Crystal	Symmetry	Functional	Result
orthorhombic YNi2Zn10	#69	r²SCAN	mean atoms-in-molecules (AIM) basin volume for Y 15.4 Å³; mean atoms-in-molecules (AIM) basin volume for Ni 13.1 Å³; mean atoms-in-molecules (AIM) basin volume for Zn 14.6 Å³
RbK3(SeO4)2	P-3m1	r²SCAN	mean atoms-in-molecules (AIM) basin volume for Rb 25.1 Å³; mean atoms-in-molecules (AIM) basin volume for K 21.6 Å³; mean atoms-in-molecules (AIM) basin volume for Se 8.4 Å³; mean atoms-in-molecules (AIM) basin volume for O 19.0 Å³